Simulation summary

HSE06 run on B-type Sc2O3 (space group C2/m), at 3 GPa finished: maximum first-shell Sc–neighbour separation r_max = 2.351 Å, change in cell volume = -1.527 %